First-principles data

We ran MS0 on Au substituting for Pd (4-fold site) in Pd2Si (P31m) (1 in 18) (remark: doubtful: it includes the strain energy of another functional's geometry) and found that its energy of substitution is 1.0 eV.

When an Y<sub>Sc</sub> center in CuScCaS<sub>3</sub> (Cmcm, no. 63) (site fraction 1/6) is calculated with PBEsol, the energy of substitution is -0.4 eV.

We ran r2SCAN on Ru substituting for Rh (site 1 of 2) in Rh3Ni2CuAl6 (C2/m) (1 in 9) and found that its energy of substitution is 0.5 eV.

We ran SevenNet-l3i5 (machine-learned potential) on an Ag<sub>Sn</sub> center in L12 SnPt<sub>3</sub> (Pm-3m, no. 221) (site fraction 1/8) and found that its energy of substitution is 1.5 eV.

We ran vdW-DF2 on a W<sub>Nb</sub> center in Au<sub>2</sub>Nb (P6/mmm, no. 191) (site fraction 1/9) (remark: doubtful: it includes the strain energy of another functional's geometry) and found that its energy of substitution is 1.9 eV.

When Pb substituting for Bi in NiBi2 (Pa-3) (1 in 16) is calculated with r2SCAN+SOC (remark: doubtful: it includes the strain energy of another functional's geometry), the energy of substitution is 0.1 eV.

We ran BEEF-vdW on an Ag<sub>Au</sub> center in Bi<sub>2</sub>AuLa (P4/nmm, no. 129) (site fraction 1/8) (remark: doubtful: it includes the strain energy of another functional's geometry) and found that its energy of substitution is 0.3 eV.

We ran N12 on a Ge<sub>Sb</sub> center in Ga<sub>3</sub>Au<sub>4</sub>Ba<sub>2</sub>Sb (P-4m2, no. 115) (site fraction 1/4) (remark: doubtful: it includes the strain energy of another functional's geometry) and found that its energy of substitution is 0.2 eV.

When a Sn<sub>Nb</sub> center in Co<sub>6</sub>NbTi (P-6m2, no. 187) (site fraction 1/6) is calculated with r2SCAN, the energy of substitution is 1.9 eV.

We ran LAK on a Si<sub>In</sub> center in InNaSe<sub>2</sub> (R-3m, no. 166) (site fraction 1/7) (remark: doubtful: it includes the strain energy of another functional's geometry) and found that its energy of substitution is 2.6 eV.

When In substituting for Mg in Ca2MgPt4Al3 (P-4m2) (1 in 4) is calculated with HSE06, the energy of substitution is 0.4 eV.

We ran PBEsol on Pb substituting for Te (site 1 of 5) in Ga7Te10 (R32) (1 in 20) and found that its energy of substitution is 1.6 eV.